Formula	Symmetry	Theory	Formation energy from the elements [eV per atom]	measured
PrPt	Pnma, No. 62	vdW-DF3-opt2	-1.14	PrPt (Cmcm): formation enthalpy = -206.9 kJ/mol (298 K, high temperature calorimetry)
NiPS₃	C2/m, No. 12	vdW-DF3-opt2	-0.29	-